First-principles data

DFT-r2SCAN gives Ge2SiS6 (Ibam) (remark: has imaginary modes) an ε∞ of 5.29, a refractive index of 2.30, a n_max − n_min of 0.072, a normal-incidence reflectivity from ε∞ of 0.155, an electronic polarizability volume of 30.4 Å³ per formula unit and a maximum polar-mode LO frequency ωLO of 613 1/cm.
DFT-r2SCAN predicts that KLaFe(CN)6 (P-31c) has an ε∞ of 2.98, an ionic dielectric constant of 3.05, a refractive index of 1.73, a n_max − n_min of 0.012, a normal-incidence reflectivity from ε∞ of 0.071 and an electronic polarizability volume of 26.0 Å³ per formula unit.
DFT-r2SCAN predicts that Sr2Bi2O2Se3 (C2/m) has an ε∞ of 8.41, an ionic dielectric constant of 34.3, a refractive index of 2.90, a n_max − n_min of 1.094, a normal-incidence reflectivity from ε∞ of 0.237 and an electronic polarizability volume of 37.9 Å³ per formula unit.
r2SCAN+U and HSE06 predicts that Ni3Sb4O6F6 (I-43m) (remark: has imaginary modes) has an ε∞ of 3.46, an ionic dielectric constant of 7.05, a refractive index of 1.86, a n_max − n_min of 0.000, a normal-incidence reflectivity from ε∞ of 0.090 and an electronic polarizability volume of 28.6 Å³ per formula unit.
DFT-HSE06 gives Ru2ZrSi (Fm-3m) an ε∞ of 21.2, a refractive index of 4.61, a n_max − n_min of 0.000, a normal-incidence reflectivity from ε∞ of 0.414 and an electronic polarizability volume of 12.2 Å³ per formula unit.
r2SCAN and HSE06 predicts that SrZnIrO5 (C2/c) has an ε∞ of 6.69, an ionic dielectric constant of 17.0, a refractive index of 2.59, a n_max − n_min of 0.307, a normal-incidence reflectivity from ε∞ of 0.196 and an electronic polarizability volume of 16.3 Å³ per formula unit.
DFT-HSE06 gives I-Cu2WS4 an ε∞ of 5.73, a refractive index of 2.39, a n_max − n_min of 0.380, a normal-incidence reflectivity from ε∞ of 0.169 and an electronic polarizability volume of 21.5 Å³ per formula unit.
DFT-r2SCAN gives Tl2AlF5 (Cmcm) an ε∞ of 2.64, an ionic dielectric constant of 16.9, a refractive index of 1.62, a n_max − n_min of 0.082, a normal-incidence reflectivity from ε∞ of 0.056 and an electronic polarizability volume of 12.2 Å³ per formula unit.
r2SCAN and r2SCAN+rVV10 predicts that BAsO3 (P21/c) has an ε∞ of 3.17, an ionic dielectric constant of 2.70, a refractive index of 1.78, a n_max − n_min of 0.092, a normal-incidence reflectivity from ε∞ of 0.079 and an electronic polarizability volume of 6.26 Å³ per formula unit.
DFT-HSE06 predicts that CdC2O4·3H2O (P-1) has an ε∞ of 2.43, a refractive index of 1.56, a n_max − n_min of 0.043, a normal-incidence reflectivity from ε∞ of 0.048 and an electronic polarizability volume of 11.5 Å³ per formula unit.
DFT-HSE06 predicts that CaFe2O4-type BaHo2O4 has an ε∞ of 3.83, a refractive index of 1.96, a n_max − n_min of 0.027, a normal-incidence reflectivity from ε∞ of 0.105 and an electronic polarizability volume of 12.4 Å³ per formula unit.
DFT-HSE06 gives VS3 (P21/m) an ε∞ of 9.45, a refractive index of 3.07, a n_max − n_min of 0.872, a normal-incidence reflectivity from ε∞ of 0.259 and an electronic polarizability volume of 12.5 Å³ per formula unit.
DFT-HSE06 gives AgRuF6 (R-3) an ε∞ of 3.38, a refractive index of 1.84, a n_max − n_min of 0.089, a normal-incidence reflectivity from ε∞ of 0.087 and an electronic polarizability volume of 12.4 Å³ per formula unit.
DFT-r2SCAN gives Nd2Si2O7 (P21/c) an ε∞ of 3.46, an ionic dielectric constant of 8.95, a refractive index of 1.86, a n_max − n_min of 0.036, a normal-incidence reflectivity from ε∞ of 0.090 and an electronic polarizability volume of 14.7 Å³ per formula unit.
DFT-HSE06 gives Ba3CrO5 (I4/mcm) an ε∞ of 3.87, a refractive index of 1.97, a n_max − n_min of 0.050, a normal-incidence reflectivity from ε∞ of 0.106 and an electronic polarizability volume of 18.1 Å³ per formula unit.
r2SCAN+U+rVV10 and HSE06 gives Mn(H2SO4)2(HSO4)2 (P21/c) an ε∞ of 2.35, an ionic dielectric constant of 2.80, a refractive index of 1.53, a n_max − n_min of 0.072, a normal-incidence reflectivity from ε∞ of 0.044 and an electronic polarizability volume of 21.6 Å³ per formula unit.
DFT-r2SCAN gives rock-salt MgSe (Fm-3m) an ε∞ of 5.76, an ionic dielectric constant of 11.4, a refractive index of 2.40, a n_max − n_min of 0.000, a normal-incidence reflectivity from ε∞ of 0.169 and an electronic polarizability volume of 6.00 Å³ per formula unit. As measured, it has an electronic permittivity of 5.95 (rock-salt) and a refractive index of 2.44 (rock salt, at 589 nm).
DFT-HSE06 gives Sr2Cr3O8 (P-1) an ε∞ of 4.78, a refractive index of 2.19, a n_max − n_min of 0.460, a normal-incidence reflectivity from ε∞ of 0.139 and an electronic polarizability volume of 21.9 Å³ per formula unit.
DFT-r2SCAN predicts that Ag2Bi2O2SeS (P4mm) has an ε∞ of 10.4, a refractive index of 3.22, a n_max − n_min of 0.176, a normal-incidence reflectivity from ε∞ of 0.277, an electronic polarizability volume of 26.7 Å³ per formula unit and a maximum polar-mode LO frequency ωLO of 494 1/cm.
r2SCAN+U and HSE06 predicts that BaMnIrO6 (P312) has an ε∞ of 5.74, an ionic dielectric constant of 9.52, a refractive index of 2.40, a n_max − n_min of 0.694, a normal-incidence reflectivity from ε∞ of 0.169 and an electronic polarizability volume of 19.0 Å³ per formula unit.
DFT-HSE06 predicts that SnGeSe4 (P-42c) has an ε∞ of 6.78, a refractive index of 2.60, a n_max − n_min of 0.050, a normal-incidence reflectivity from ε∞ of 0.198 and an electronic polarizability volume of 26.9 Å³ per formula unit.
DFT-HSE06 predicts that SrMn2F6 (P-31m) has an ε∞ of 2.10, a refractive index of 1.45, a n_max − n_min of 0.029, a normal-incidence reflectivity from ε∞ of 0.034 and an electronic polarizability volume of 8.82 Å³ per formula unit.
r2SCAN and r2SCAN+rVV10 predicts that Cs2Te (Pnma) has an ε∞ of 4.09, an ionic dielectric constant of 4.66, a refractive index of 2.02, a n_max − n_min of 0.058, a normal-incidence reflectivity from ε∞ of 0.115 and an electronic polarizability volume of 17.7 Å³ per formula unit.
DFT-r2SCAN gives Y2VO4(PO4) (I-4m2) an ε∞ of 3.55, an ionic dielectric constant of 6.47, a refractive index of 1.88, a n_max − n_min of 0.162, a normal-incidence reflectivity from ε∞ of 0.094 and an electronic polarizability volume of 16.7 Å³ per formula unit.
DFT-HSE06 gives MnInAlS4 (I-4) an ε∞ of 4.88, a refractive index of 2.21, a n_max − n_min of 0.021, a normal-incidence reflectivity from ε∞ of 0.142 and an electronic polarizability volume of 21.9 Å³ per formula unit.
DFT-HSE06 predicts that NiSbBO5 (C2/c) has an ε∞ of 3.75, a refractive index of 1.94, a n_max − n_min of 0.110, a normal-incidence reflectivity from ε∞ of 0.102 and an electronic polarizability volume of 9.11 Å³ per formula unit.
DFT-r2SCAN predicts that Mg31ZnO32 (Pm-3m) has an ε∞ of 3.04, an ionic dielectric constant of 7.00, a refractive index of 1.74, a n_max − n_min of 0.000, a normal-incidence reflectivity from ε∞ of 0.074 and an electronic polarizability volume of 57.6 Å³ per formula unit.
r2SCAN+U and HSE06 gives epidote (Ca2FeAl2Si3O12(OH)) an ε∞ of 3.06, an ionic dielectric constant of 11.7, a refractive index of 1.75, a n_max − n_min of 0.032, a normal-incidence reflectivity from ε∞ of 0.074 and an electronic polarizability volume of 22.4 Å³ per formula unit. Experimentally, it has a refractive index of 1.787 (epidote, at 589 nm, greatest principal value) and a size of the birefringence of 0.045 (epidote).
DFT-r2SCAN predicts that SrTiGeO5 (C2/c) (remark: has imaginary modes) has an ε∞ of 4.32, a refractive index of 2.08, a n_max − n_min of 0.218, a normal-incidence reflectivity from ε∞ of 0.123, an electronic polarizability volume of 12.8 Å³ per formula unit and a maximum polar-mode LO frequency ωLO of 838 1/cm.
DFT-HSE06 gives BaIn2ZrF8 (P2/m) an ε∞ of 2.83, a refractive index of 1.68, a n_max − n_min of 0.080, a normal-incidence reflectivity from ε∞ of 0.065 and an electronic polarizability volume of 20.4 Å³ per formula unit.
DFT-HSE06 predicts that BiAsS3 (Pnma) has an ε∞ of 10.1, a refractive index of 3.18, a n_max − n_min of 0.053, a normal-incidence reflectivity from ε∞ of 0.272 and an electronic polarizability volume of 22.3 Å³ per formula unit.
DFT-HSE06 gives mullite-type Bi2Fe2Ga2O9 an ε∞ of 4.49, a refractive index of 2.12, a n_max − n_min of 0.033, a normal-incidence reflectivity from ε∞ of 0.129 and an electronic polarizability volume of 25.9 Å³ per formula unit.